crystal  case  functional  remark  segregation energy from the film's middle (negative if favorable) [eV per Ge]
a free-standing (100) film of 6 cation layers cut from polar orthorhombic (Pca21) Hf0.5Zr0.5O2  polar axis c, Hf and Zr in alternate planes, 1×2 cell, bare, doped with 1 Ge for Hf per 51 Å² cell, dopants in the outermost cation layer at the face with the lower vacuum level before doping  PBEsol on r2SCAN+rVV10 geometries  the same calculation in r2SCAN+rVV10 missed its lab check; the doped film is only metastable; includes the doped film's leaving its phase with the dopants in the middle  -0.494